Calculated properties

crystal; space group; system; method; bulk modulus [GPa]
cubic Ag₂O; Pn3̄m, No. 224; -; PBE+U; 70
zinc-blende SiGe; F-43m; -; GGA-PBE; 75
pyrochlore Lu2Ge2O7; Fd-3m; -; MACE-MPA-0 (machine-learned potential); 206
orthorhombic NbRuCo₂; Pmm2, No. 25; -; PET-OMat-S (machine-learned potential); 220
InF3; Pm-3m; on the lattice of ScF3; GGA-PBEsol; 139
orthorhombic TiGeO₄; Cmmm, No. 65; pressure: 5 GPa; MACE-MPA-0 (machine-learned potential); 215
rutile WO2; P42/mnm; -; r²SCAN; 317
VWCN; Pmm2; -; MACE-MPA-0 (machine-learned potential); 310